First-principles data

crystal & space group & system & method & remark & result \\
\hline
CuPt-ordered GaAs₀.₅P₀.₅ & R3m & H interstitial, in the growth that favours it most & r2SCAN with HSE06 band edges & - & energy of defect formation with the Fermi level at the gap centre 2.30 eV \\
Ga₄SnS₇ & Pc & vacant Ga site, site 2a at 0.5 0.07 0.0 & HSE06 & further charges may be stable & (3+/+) thermodynamic transition level above the valence band edge 0.43 eV; (3+/+) thermodynamic transition level below the conduction band edge 2.81 eV; (+/-) thermodynamic transition level above the valence band edge 0.82 eV; (+/-) thermodynamic transition level below the conduction band edge 2.42 eV; (-/3-) thermodynamic transition level above the valence band edge 1.75 eV; (-/3-) thermodynamic transition level below the conduction band edge 1.50 eV \\
Y₃Mg₃AgAu₂ & P6̄2m & (101̄0) slab, outermost layer Mg, subsurface YMgAg & r2SCAN & - & work function φ 3.45 eV \\
Hf₃GeO₈ & P4̄3m & Ge antisite on the Hf site & r2SCAN with HSE06 band edges & - & no. of unpaired electrons for defect charge +2 0.00; no. of unpaired electrons for defect charge +1 1; no. of unpaired electrons for defect charge 0 0.00; no. of unpaired electrons for defect charge -2 0.00 \\
beta-Ca₃N₂ & - & Li interstitial, in the growth that favours it most & r2SCAN with HSE06 band edges & - & energy of defect formation with the Fermi level at the gap centre 0.69 eV \\
HfSiO4 & I41/amd & N on O's site & HSE06 & N_O(+5) may not be converged; the host may rearrange around N_O(+5) & total magnetisation (charge state +5) 0 μ_B \\
WSeS & P3̄m1 & (0001) slab, outermost layer S, subsurface W & r2SCAN+rVV10 & - & theoretical E_gap at the surface 0.98 eV \\
CdGaSbSe & R3m & (112̄0) slab, outermost layer CdGaSbSe, subsurface CdGaSbSe & r2SCAN+rVV10 & - & theoretical E_gap at the surface 0.61 eV \\
CaLa₅In₃ & P6̄2m & (101̄1) slab, outermost layer a half layer of LaIn, subsurface La & r2SCAN & - & work function φ 2.94 eV \\
ordered LiTa₀.₁₂₅Nb₀.₈₇₅O₃ & R3 & substitutional Mn on the Li site, site 3a at 0 0 0.5 & r2SCAN with HSE06 band edges & further charges may be stable & (2+/+) thermodynamic transition level above the valence band edge 2.97 eV; (2+/+) thermodynamic transition level below the conduction band edge 2.07 eV; (+/0) thermodynamic transition level above the valence band edge 4.77 eV; (+/0) thermodynamic transition level below the conduction band edge 0.27 eV \\
ScCu₄Sn & F4̄3m & (111) slab, outermost layer Sn, subsurface Cu & r2SCAN & - & work function φ 4.35 eV \\
brownmillerite Sr2In2O5 & Ima2 & interstitial O & r2SCAN with HSE06 band edges & further charges may be stable & (-/2-) thermodynamic transition level above the valence band edge 1.00 eV; (-/2-) thermodynamic transition level below the conduction band edge 1.30 eV \\
Pr₅Si₂O₈(SeO₃)₃F & P1̄ & F self-interstitial, in the growth that favours it most & r2SCAN with HSE06 band edges & - & energy of defect formation with the Fermi level at the gap centre 0.66 eV \\
ZnGaAlO₄ & Imma & (110) slab, outermost layer a half layer of Zn, subsurface 2 O & r2SCAN & - & occupied surface-state level above the bulk VBM 0.58 eV; empty surface state depth below EC 0.19 eV; tensile surface stress τ averaged over in-plane directions 1.2 N/m \\
chalcopyrite-ordered GaSb₀.₅As₀.₅ & - & (110) slab, outermost layer Ga, subsurface SbAs & r2SCAN+rVV10 & - & surface relaxation Δz of the outer Ga atoms (relative to the slab center, outward positive) -0.52 angstrom \\
Mn5Ge & Cmmm & (110) surface, ending in Mn over Mn and Ge & r2SCAN & - & work function φ 3.62 eV \\
15R-ZnS & - & Zn self-interstitial, in the growth that favours it most & r2SCAN with HSE06 band edges & - & energy of defect formation with the Fermi level at the gap centre 2.21 eV \\
MnTiF₆ & Fm3̄m & (100) slab, outermost layer F, subsurface MnTiF₄, from the bulk band edges & HSE06 & - & VBM depth below vacuum 8.48 eV \\
Zn₃TeS₂ & Cc & (010) slab, outermost layer ZnTeS, subsurface Zn & r2SCAN & - & tensile surface stress τ averaged over in-plane directions 0.4 N/m \\
KBOF₂ & P2₁/c & F antisite on the O site, site 4e at 0.2 0.14 0.3 & HSE06 & - & (+/-) thermodynamic transition level above the valence band edge 5.84 eV; (+/-) thermodynamic transition level below the conduction band edge 2.27 eV \\
(V₀.₂₅Ti₀.₇₅)₂O₃ & C2/c & disordered solid solution & r2SCAN+U & The cell didn't keep the structure that is given, since the atoms of one kind of site moved 0.10 Å together, so its values are those of a distorted form & average sphere-integrated spin moment magnitude per Ti atom 0.43 μ_B; average sphere-integrated spin moment magnitude per V atom 2.02 μ_B \\
InGaZnO₄ & P2/m & vacant In site neighboring a Ga antisite on the Zn site, an ordered alloy & HSE06 & the host may rearrange around Ga_Zn–v_In(+1); Ga_Zn–v_In(0) can rearrange into a lower defect; Ga_Zn–v_In can rearrange into a lower defect & metastable (+/0) thermodynamic transition level above the valence band edge 1.27 eV; metastable (+/0) thermodynamic transition level below the conduction band edge 1.72 eV \\
rhombohedral perovskite LaAlO₃ & - & vacant Al site neighboring substitutional N on the O site & PBE0 & the host may rearrange around N_O–v_Al(+4); the host may rearrange around v_Al(+1) & binding energy of the complex (isolated defects minus complex) for (N_O–Va_Al)⁴⁺ formed from N_O³⁺ + Va_Al⁺ 7.21 eV \\
CdP₄ & P2₁/c & substitutional C on the P site, site 4e at 0.4 0.6 0.1 & r2SCAN with HSE06 band edges & - & (0/-) thermodynamic transition level above the valence band edge 0.10 eV; (0/-) thermodynamic transition level below the conduction band edge 0.93 eV \\